compound, space group, case, functional, remark, result
Y2Ir3GaSi4, P-4m2, -, HSE06, -, electronic DOS in a window of about ±0.4 eV centered on the Fermi energy 0.377 states/eV per atom
In3Se, R-3m, -, PBEsol, -, electronic DOS in a window of about ±0.4 eV centered on the Fermi energy 0.398 states/eV per atom
Ni5Ga2Sb, I4/mmm, "neutral Sb antisite on the Ga site (Sb_Ga), 32-atom supercell", r²SCAN+SOC, -, electronic DOS in a window of about ±0.4 eV centered on the Fermi energy 0.509 states/eV per atom
Y2Au, Pnma, "Cd-on-Au substitution (Cd_Au), 1 of 8 replaced", HSE06, -, electronic DOS in a window of about ±0.4 eV centered on the Fermi energy 0.630 states/eV per atom
TaTi2SnSe8, P3m1, -, r²SCAN, -, electronic DOS in a window of about ±0.4 eV centered on the Fermi energy 0.331 states/eV per atom
Y3Rh4In7, P-1, "neutral Y antisite on the Rh site (Y_Rh) (9-fold site), 28-atom supercell", r²SCAN+SOC, -, electronic DOS in a window of about ±0.4 eV centered on the Fermi energy 0.494 states/eV per atom
SrCa2Zn2, C2/m, -, PBEsol, -, electronic DOS in a window of about ±0.4 eV centered on the Fermi energy 0.866 states/eV per atom
Ti8C4O3, C2/m, -, HSE06, -, electronic DOS in a window of about ±0.4 eV centered on the Fermi energy 0.305 states/eV per atom
alpha-Sr2VO4, I4/mmm, "Mo substituting for V, 1 in 5", HSE06, doubtful: the cell isn't fully relaxed, electronic DOS in a window of about ±0.4 eV centered on the Fermi energy 0.053 states/eV per atom; spin polarization P close to the Fermi level 96.45 %; total spin magnetic moment of the cell 6 Bohr magnetons; maximum local spin moment 1.060 Bohr magnetons
AuCu2InS4, I-42m, "neutral Au vacancy, 32-atom cell", mBEEF, "doubtful: the average over energy may be far from the value at the Fermi level itself, and can even change the other way", electronic DOS in a window of about ±0.4 eV centered on the Fermi energy 0.644 states/eV per atom
TiTaAl4, Cmcm, -, PBEsol, -, electronic DOS in a window of about ±0.4 eV centered on the Fermi energy 0.448 states/eV per atom; G_Hill 86.41 GPa; VRH Young's modulus 212.2 GPa; Hill-averaged Poisson ratio 0.228; longitudinal acoustic velocity (polycrystalline average) 6.419 km s⁻¹; polycrystalline transverse sound velocity 3.811 km s⁻¹
Ca3Zn2As4, C2/m, -, r²SCAN+D3(BJ)+SOC, -, electronic DOS in a window of about ±0.4 eV centered on the Fermi energy 0.113 states/eV per atom
YNiAl5, P4/mmm, "Sc substituting for Y, 1 in 4", TM, -, electronic DOS in a window of about ±0.4 eV centered on the Fermi energy 0.334 states/eV per atom
Mg4Pt2PdAu, R-3m, "Ag substituting for Pt, 1 in 8", r²SCAN, -, electronic DOS in a window of about ±0.4 eV centered on the Fermi energy 0.313 states/eV per atom
Au6In2Sn, C2/m, "neutral In vacancy, 27-atom cell", HSE06, -, electronic DOS in a window of about ±0.4 eV centered on the Fermi energy 0.265 states/eV per atom
Pd8PtTe6, P1, pair in the far arrangement, HSE06, -, electronic DOS in a window of about ±0.4 eV centered on the Fermi energy 0.436 states/eV per atom
HfTaSe2Te2, P-1, "neutral Te antisite on the Se site (Te_Se) (next to 2 Hf and 1 Ta), 24-atom supercell", r²SCAN, -, electronic DOS in a window of about ±0.4 eV centered on the Fermi energy 0.442 states/eV per atom
GdOs2Si2, I4/mmm, -, HSE06, -, electronic DOS in a window of about ±0.4 eV centered on the Fermi energy 0.377 states/eV per atom; spin polarization P close to the Fermi level -3.16 %; maximum local spin moment 7.147 Bohr magnetons
Ti4Co7Ge6, Im-3m, -, HSEsol, -, electronic DOS in a window of about ±0.4 eV centered on the Fermi energy 0.575 states/eV per atom
PuH2, Fm-3m, "Zr-on-Pu substitution (Zr_Pu), 1 of 8 replaced", PBEsol, not the ground state, electronic DOS in a window of about ±0.4 eV centered on the Fermi energy 1.488 states/eV per atom; spin polarization P close to the Fermi level 85.61 %; total spin magnetic moment of the cell 37.88 Bohr magnetons; maximum local spin moment 4.305 Bohr magnetons
LaScZn4, F-43m, "Ti substituting for Sc, 1 in 4", TM, -, electronic DOS in a window of about ±0.4 eV centered on the Fermi energy 0.684 states/eV per atom; spin polarization P close to the Fermi level 11.02 %; total spin magnetic moment of the cell 2.015 Bohr magnetons; maximum local spin moment 1.133 Bohr magnetons
Sn4SiGe5, Cm, "neutral Ge vacancy (V_Ge) (site 4 of 5), 30-atom supercell", PBEsol, -, electronic DOS in a window of about ±0.4 eV centered on the Fermi energy 0.228 states/eV per atom
LuNiIn, P-62m, -, optPBE-vdW, -, electronic DOS in a window of about ±0.4 eV centered on the Fermi energy 0.657 states/eV per atom
Mg3In, P63/mmc, "Sn substituting for In, 1 in 12", OFR2, -, electronic DOS in a window of about ±0.4 eV centered on the Fermi energy 0.432 states/eV per atom